With optB88-vdW, we obtain for a (100) slab of BaZrIr (P4/nmm) (7.0 Å thin film) a work function φ of 3.00 eV. Calculations on a (010) slab of Au$_{4}$Ag$_{3}$ (Immm) (10.2 Å thin film) with HSE yield a work function φ of 4.53 eV.